{"formula": "CsCl-type TcV", "xc": "DFT-r2SCAN", "width of the energy window where the principal components of Re ε differ in sign [eV]": 0.00, "CIELAB chroma C*_ab": 2, "L* value": 81, "CIE a*": -2, "colour coordinate b*": 0.0, "lowest principal plasma energy [eV]": 5.47}
{"formula": "Al14Zn3Ta2Ge", "sg": "P4/nmm, #129", "xc": "DFT-r2SCAN", "width of the energy window where the principal components of Re ε differ in sign [eV]": 0.00, "CIELAB chroma C*_ab": 2, "L* value": 88, "CIE a*": 2, "colour coordinate b*": 1, "lowest principal plasma energy [eV]": 1.77}
{"formula": "La2Ba3Ge2Te4", "sg": "R3m, #160", "xc": "r2SCAN+rVV10", "width of the energy window where the principal components of Re ε differ in sign [eV]": 0.19, "CIELAB chroma C*_ab": 8, "L* value": 55, "CIE a*": 3, "colour coordinate b*": -7, "lowest principal plasma energy [eV]": 0.45}
{"formula": "TaTiMgN3", "sg": "C2/m, #12", "xc": "DFT-r2SCAN", "width of the energy window where the principal components of Re ε differ in sign [eV]": 0.00, "CIELAB chroma C*_ab": 42, "L* value": 73, "CIE a*": 12, "colour coordinate b*": 40, "lowest principal plasma energy [eV]": 3.72}
{"formula": "VNbLaBaO6", "sg": "P-42_1m, #113", "xc": "DFT-r2SCAN", "width of the energy window where the principal components of Re ε differ in sign [eV]": 0.41, "CIELAB chroma C*_ab": 18, "L* value": 39, "CIE a*": 18, "colour coordinate b*": -1, "lowest principal plasma energy [eV]": 0.05}
{"formula": "BeNiSi", "sg": "Pnma, #62", "xc": "DFT-r2SCAN", "width of the energy window where the principal components of Re ε differ in sign [eV]": 0.00, "CIELAB chroma C*_ab": 6, "L* value": 79, "CIE a*": -3, "colour coordinate b*": 5, "lowest principal plasma energy [eV]": 3.37}
{"formula": "Cd2Hg15Cs2", "sg": "R-3m, #166", "xc": "DFT-r2SCAN", "width of the energy window where the principal components of Re ε differ in sign [eV]": 0.00, "CIELAB chroma C*_ab": 1, "L* value": 82, "CIE a*": 0.00, "colour coordinate b*": -1, "lowest principal plasma energy [eV]": 2.20}
{"formula": "Zr3Hf2N4", "sg": "P-3m1, #164", "xc": "DFT-r2SCAN", "width of the energy window where the principal components of Re ε differ in sign [eV]": 0.00, "CIELAB chroma C*_ab": 12, "L* value": 78, "CIE a*": 2, "colour coordinate b*": 11, "lowest principal plasma energy [eV]": 3.71}
{"formula": "Al4Zr2Ho3", "sg": "P6_3/mcm, #193", "xc": "DFT-r2SCAN", "width of the energy window where the principal components of Re ε differ in sign [eV]": 0.00, "CIELAB chroma C*_ab": 8, "L* value": 77, "CIE a*": 3, "colour coordinate b*": 7, "lowest principal plasma energy [eV]": 1.62}
{"formula": "MnTe5", "sg": "Cmmm, #65", "xc": "r2SCAN+rVV10", "width of the energy window where the principal components of Re ε differ in sign [eV]": 0.66, "CIELAB chroma C*_ab": 6, "L* value": 85, "CIE a*": 4, "colour coordinate b*": 5, "lowest principal plasma energy [eV]": 2.03}
{"formula": "Al5Mg7La", "sg": "Imm2, #44", "xc": "DFT-r2SCAN", "width of the energy window where the principal components of Re ε differ in sign [eV]": 0.00, "CIELAB chroma C*_ab": 1, "L* value": 90, "CIE a*": 0.00, "colour coordinate b*": 1, "lowest principal plasma energy [eV]": 4.01}
{"formula": "Al2Li3Ge3", "sg": "P6_3/mcm, #193", "xc": "DFT-r2SCAN", "width of the energy window where the principal components of Re ε differ in sign [eV]": 0.00, "CIELAB chroma C*_ab": 2, "L* value": 83, "CIE a*": -1, "colour coordinate b*": -2, "lowest principal plasma energy [eV]": 3.31}
{"formula": "CuLaO3", "sg": "R-3c, #167", "xc": "DFT-r2SCAN", "width of the energy window where the principal components of Re ε differ in sign [eV]": 0.00, "CIELAB chroma C*_ab": 16, "L* value": 69, "CIE a*": 3, "colour coordinate b*": 16, "lowest principal plasma energy [eV]": 4.17}
{"formula": "Mg3YSi4", "sg": "Amm2, #38", "xc": "DFT-r2SCAN", "width of the energy window where the principal components of Re ε differ in sign [eV]": 0.00, "CIELAB chroma C*_ab": 2, "L* value": 76, "CIE a*": 0.00, "colour coordinate b*": -2, "lowest principal plasma energy [eV]": 3.26}
{"formula": "AlMo3Nb3Si", "sg": "R3, #146", "xc": "DFT-r2SCAN", "width of the energy window where the principal components of Re ε differ in sign [eV]": 0.00, "CIELAB chroma C*_ab": 2, "L* value": 80, "CIE a*": 2, "colour coordinate b*": -1, "lowest principal plasma energy [eV]": 2.41}
{"formula": "Pb3InCa4", "sg": "Im-3m, #229", "xc": "DFT-r2SCAN", "width of the energy window where the principal components of Re ε differ in sign [eV]": 0.00, "CIELAB chroma C*_ab": 24, "L* value": 84, "CIE a*": 3, "colour coordinate b*": 24, "lowest principal plasma energy [eV]": 6.48}